Compound & Case & Theory & Remark & Aluminum-27 A-tensor principal value closest to zero [MHz] & Aluminum-27 A-tensor principal value ranked second by magnitude [MHz] & Principal ²⁷Al hyperfine coupling of largest magnitude [MHz] \\
\hline
2H-aluminum nitride & Si$_{Al}$–V$_{N}$ complex, charge -3, spin 1/2, about Cs symmetry, nucleus: Al with 4 N at 1.83 to 2.03 Å, 2.77 Å from the atom with the most spin & HSE06 & the isotropic part lacks core polarization & -5.27 & -5.70 & -5.84 \\